Within DFT-r2SCAN, the point defect N_O in Cd₂OS in P3m1 (25% N) is found to have a unit cell dimension a of 3.796 Å, a lattice parameter c of 6.513 Å, a mean dopant–neighbour distance over the 4 closest atoms of 2.189 Å and a relative variation of the volume per atom of -0.760 %.
Within DFT (LDA), hexagonal Pd₂Ge is found to have a formation enthalpy of -0.5 eV atom⁻¹.
Within DFT-r2SCAN, the point defect Au_Ni in NbNi₂Al in P4/mmm (12.5% Au) is found to have a density of states within about 0.4 eV of the Fermi energy of 0.687 states/eV per atom.
Within BEEF-vdW, V2CrS4Se2 in P3m1 (remark: doubtful: the moment doesn't fit the electron count, so bands are partly filled on this k-mesh) is found to have a max. atomic spin moment ms of 0.935 μB.